DFT results

Compound & Symmetry & Functional & Mean atomic volume [Å³ per atom] \\
\hline
tetragonal Al₄Fe₅ & I4/mmm & r2SCAN & 12.9 \\